First-principles data

HSE06 run on Mg4CdO5 (space group C2/m, #12) (remark: or more) finished: minimum vertical separation between the two lowest conduction bands near the CBM (HSE06) = 3 eV